WMoS$_{2}$Se$_{2}$ (P-6m2), -1% equibiaxial strain in (0001); PET-OMAD-S+D3(BJ) (machine-learned potential); cell volume per atom 17 Å³/atom